DFT results

Task: estimate the HSE06 hybrid DFT result for Co2AlGe2 (space group P-3m1) (remark: without LO-TO splitting).
Answer: highest Γ-point phonon frequency 358 cm⁻¹

Task: estimate the Stillinger-Weber (force field) result for CdHg5Te6 (space group P3m1) (+1.6% uniaxial strain along [0001], other dimensions held) (remark: without LO-TO splitting).
Answer: highest Γ-point phonon frequency 195 cm⁻¹

Task: estimate the DFT (PBEsol) result for Na2ZnSnCl6 (space group R3) (on the lattice of Na2CdSnCl6) (remark: without LO-TO splitting).
Answer: highest Γ-point phonon frequency 247 cm⁻¹

Task: estimate the r2SCAN meta-GGA result for LuAuOS (space group Cmme) (remark: without LO-TO splitting).
Answer: highest Γ-point phonon frequency 531 cm⁻¹

Q: What does DFT (PBEsol) give for Ba2SrCaCd (space group P4/mmm) (remark: without LO-TO splitting)?
A: The highest Γ-point phonon frequency is 199 cm⁻¹.

Q: What does MACE-MPA-0 (machine-learned potential) give for TaW4N5 (space group Amm2) (remark: without LO-TO splitting)?
A: The highest Γ-point phonon frequency is 555 cm⁻¹.

Q: What does HSE06+D3(BJ) give for Sc2CH2 (space group P-3m1) (remark: without LO-TO splitting)?
A: The highest Γ-point phonon frequency is 1247 cm⁻¹.

Task: estimate the r²SCAN+D3(BJ)-ATM result for gamma-Ba4Ta2O9 (space group P63/m) (remark: without LO-TO splitting).
Answer: highest Γ-point phonon frequency 809 cm⁻¹

Q: What does optB88-vdW give for TiSnPtSe6 (space group P312) (at 1.5 GPa) (remark: without LO-TO splitting)?
A: The highest Γ-point phonon frequency is 224 cm⁻¹.

Task: estimate the DFT (PBEsol) result for Mg2HgO3 (space group C2/c) (remark: without LO-TO splitting).
Answer: highest Γ-point phonon frequency 498 cm⁻¹

Task: estimate the MACE-MPA-0 (machine-learned potential) result for TiRu3 (space group P63/mmc) (on the lattice of MoRu3) (remark: without LO-TO splitting).
Answer: highest Γ-point phonon frequency 173 cm⁻¹

Task: estimate the r2SCAN meta-GGA result for Ag6In (space group C2/m) (remark: without LO-TO splitting).
Answer: highest Γ-point phonon frequency 145 cm⁻¹

Q: What does PET-OMAD-S (machine-learned potential) give for Ti2MoAu (space group Ama2) (remark: without LO-TO splitting)?
A: The highest Γ-point phonon frequency is 311 cm⁻¹.

Task: estimate the HISS result for ordered SrMg0.5Zn0.5 (space group P4/mmm) (+3.38% shear strain between [100] and [001]) (remark: without LO-TO splitting).
Answer: highest Γ-point phonon frequency 168 cm⁻¹

Q: What does r2SCAN meta-GGA give for InGaAl2N3Sb (space group Pm) (on the lattice of InGaAl2N3As) (remark: without LO-TO splitting)?
A: The highest Γ-point phonon frequency is 648 cm⁻¹.

Task: estimate the DFT (PBEsol) result for CdRhNiHg (space group F-43m) (remark: without LO-TO splitting).
Answer: highest Γ-point phonon frequency 194 cm⁻¹

Q: What does r²SCAN+rVV10 give for ZrIr2SSe5 (space group Cm) (remark: without LO-TO splitting)?
A: The highest Γ-point phonon frequency is 340 cm⁻¹.

Q: What does r2SCAN meta-GGA give for ScAlNAs (space group R3m) (remark: without LO-TO splitting)?
A: The highest Γ-point phonon frequency is 690 cm⁻¹.

Q: What does DFT (PBEsol) give for Pb4CdS5 (space group R-3m) (remark: without LO-TO splitting)?
A: The highest Γ-point phonon frequency is 240 cm⁻¹.

Q: What does DFT (PBEsol) give for Hf2TaRu (space group P4/mmm) (remark: without LO-TO splitting)?
A: The highest Γ-point phonon frequency is 180 cm⁻¹.

Q: What does SevenNet-0 (machine-learned potential) give for Mg3Au2Ag3 (space group P-62m) (remark: without LO-TO splitting)?
A: The highest Γ-point phonon frequency is 226 cm⁻¹.

Q: What does PET-OMat-S (machine-learned potential) give for CaLaGa4 (space group Imm2) (remark: doubtful: it relaxed to a cell whose proportions differ from the given one's by over 8%; without LO-TO splitting)?
A: The highest Γ-point phonon frequency is 192 cm⁻¹.

Q: What does SG4 give for MgHfN2 (space group I41/amd) (remark: without LO-TO splitting)?
A: The highest Γ-point phonon frequency is 564 cm⁻¹.

Q: What does r2SCAN meta-GGA give for ordered In0.5Ga2.5BSb4 (space group R3m) (-1% uniaxial strain along [11-20]) (remark: without LO-TO splitting)?
A: The highest Γ-point phonon frequency is 549 cm⁻¹.

Task: estimate the r2SCAN meta-GGA result for SrPbTi2SnO8 (space group Cm) (remark: without LO-TO splitting).
Answer: highest Γ-point phonon frequency 667 cm⁻¹

Task: estimate the r2SCAN meta-GGA result for Ca2MgPd2 (space group Immm) (+2.4% biaxial strain in the (001) plane, other dimensions held) (remark: without LO-TO splitting).
Answer: highest Γ-point phonon frequency 246 cm⁻¹

Task: estimate the DFT-LDA result for ordered In0.5Ga0.5S0.75Te0.25 (space group P3m1) (remark: without LO-TO splitting).
Answer: highest Γ-point phonon frequency 304 cm⁻¹

Q: What does DFT (PBEsol) give for Mg2CdZnSe4 (space group Cm) (remark: without LO-TO splitting)?
A: The highest Γ-point phonon frequency is 294 cm⁻¹.

Q: What does rVV10 give for Sn2PdTeS4Se (space group P1) (remark: without LO-TO splitting)?
A: The highest Γ-point phonon frequency is 284 cm⁻¹.

Q: What does HSE06 hybrid DFT give for HfSn2O6 (space group P-31m) (+1.2% uniaxial strain along [0001]) (remark: without LO-TO splitting)?
A: The highest Γ-point phonon frequency is 729 cm⁻¹.

Task: estimate the DFT (PBEsol) result for ordered Ga0.8Al0.2P (space group R3m) (remark: without LO-TO splitting).
Answer: highest Γ-point phonon frequency 450 cm⁻¹

Task: estimate the HSE06 hybrid DFT result for InNi2Sn (space group P4/mmm) (remark: without LO-TO splitting).
Answer: highest Γ-point phonon frequency 193 cm⁻¹